Computed values

rev-vdW-DF2 predicts that LaAsOS<sub>2</sub> (P2<sub>1</sub>/c, monoclinic) has a formation energy from the elements of -1.78 eV per atom.
DFT-r2SCAN gives NbHf<sub>2</sub>C<sub>3</sub> (P-3m1, trigonal) a formation energy from the elements of -0.94 eV per atom.